First-principles data

r²SCAN run on CrAlZnS4 (Imma) finished: mean spins with what they induce (Cr) = 3 μB
r²SCAN run on Cu2Zn3(SO4)2(OH)6·4H2O (P-1) finished: elastic constant (C24) = 1.2 GPa, elastic constant (C25) = -3.2 GPa, elastic constant (C26) = -1.3 GPa, elastic constant (C34) = -4.9 GPa, elastic constant (C35) = -2.5 GPa, elastic constant (C36) = -0.7 GPa
r²SCAN run on Nd5Co19B6 (P6/mmm) finished: colour CIELAB (L*) = 80, colour CIELAB (a*) = 1, colour CIELAB (b*) = 2, colour CIELAB (C*) = 3
r²SCAN run on Ca2NiRhZn (Imm2) finished: wavelength (dip in reflectance) = 440 nm, reflectance (dip in reflectance) = 47 %
r²SCAN run on Sc2Pt12Ge7 (P-6) finished: states at Fermi level with spin-orbit coupling = 0.27 per eV per atom
HSE run on BaRbAsS4 (P21/m) finished: calculated band gap = 2.92 eV
r2SCAN+rVV10 run on C8H10N4Se2 (C2/c) finished: hole mass (at 5° from [101]) = 0.82 m_e, hole mass (along b) = 2.0 m_e, hole mass (at 9° from [10−1]) = 2.8 m_e
r2SCAN+U run on UNa2RbCl6 (R3) finished: net moment = 0.30 μB per atom
r²SCAN run on Pt5Ag2ZnB2 (P4/mbm) finished: reflectance (450 nm) = 51 %, reflectance (550 nm) = 53 %, reflectance (633 nm) = 56 %, reflectance (650 nm) = 57 %
r²SCAN run on Sc2Pd6Al (R-3m) finished: states at the Fermi level per eV per atom of its element (Sc 3d) = 0.47, states at the Fermi level per eV per atom of its element (Pd 4d) = 0.11, states at the Fermi level per eV per atom of its element (Al 3p) = 0.27
r2SCAN+rVV10 run on C18H14N4 (P-1) finished: electrons per atom (filled shells, C 2p) = 2.8, band centre from the valence band top (filled shells, C 2p) = -4.68 eV, electrons per atom (filled shells, H 1s) = 0.7, band centre from the valence band top (filled shells, H 1s) = -5.39 eV, electrons per atom (filled shells, N 2p) = 3.5, band centre from the valence band top (filled shells, N 2p) = -2.86 eV
r²SCAN run on Sn2Li4Na3 (P-3m1) finished: interband ε2 (3 eV) = 13, interband ε2 (5 eV) = 3.6
r²SCAN run on Sn7Ir3Ca (R-3c), Mössbauer hyperfine parameters of 119Sn finished: mean isomer shift against CaSnO3 or SnO2 = 1.91 mm/s
r²SCAN run on PrNi (Cmcm) finished: plasma frequency = 4.29 eV, rms Fermi velocity = 4.52 ×10⁵ m/s, resistivity times mean free path = 12.6 ×10⁻¹⁶ Ω m², lowest plasma frequency = 3.04 eV, highest plasma frequency = 5.08 eV, resistivity times mean free path along best axis = 9.02 ×10⁻¹⁶ Ω m²
r²SCAN run on PtLiF6 (R-3) finished: net moment = 0.12 μB per atom
r2SCAN+U+rVV10 run on MnIn2I8 (C2/m) finished: energy of formation = -0.65 eV per atom
r²SCAN run on Co2CaAsP (I4mm) finished: field gradient Vzz (Ca) = -0.95 ×10²¹ V/m², field gradient's asymmetry (Ca) = 0.00, quadrupole coupling size (Ca) = 0.934 MHz, highest NQR line (Ca) = 0.200 MHz, field gradient Vzz (Co) = -2.02 ×10²¹ V/m², field gradient's asymmetry (Co) = 0.38
r2SCAN+rVV10 run on Np2H2I3Cl (P3m1) finished: volume = 26.3 Å³ per atom
r²SCAN run on Y6CoPt2 (P21/c) finished: field gradient Vzz (Co) = 1.09 ×10²¹ V/m², field gradient's asymmetry (Co) = 0.81, quadrupole coupling size (Co) = 11.0 MHz, highest NQR line (Co) = 2.20 MHz
r2SCAN+rVV10 run on silver monoiodide (P63mc) finished: hole mass (in the ab plane) = 2.0 m_e, hole mass (along c) = 1.4 m_e
HSE run on V3S2 (I4/mmm) finished: calculated band gap = 0.00 eV
r²SCAN run on Ru3VY2 (Cmmm) finished: plasma frequency = 4.17 eV, rms Fermi velocity = 6.16 ×10⁵ m/s, resistivity times mean free path = 18.2 ×10⁻¹⁶ Ω m², lowest plasma frequency = 3.98 eV, highest plasma frequency = 4.40 eV, resistivity times mean free path along best axis = 16.4 ×10⁻¹⁶ Ω m²
r²SCAN run on ZrTl3F7 (R3m) finished: mean Bader basin volume (Tl) = 29.6 Å³, mean Bader basin volume (Zr) = 9.8 Å³, mean Bader basin volume (F) = 15.2 Å³
r2SCAN+rVV10 run on C19H14O2S3 (P-1) finished: electron density of states mass = 8.3 m_e, effective density of conduction states at 300 K = 6e+20 per cm³, distance to the next conduction band = 0.00 eV, hole mass = 11 m_e, hole density of states mass = 9.1 m_e, effective density of valence states at 300 K = 6.9e+20 per cm³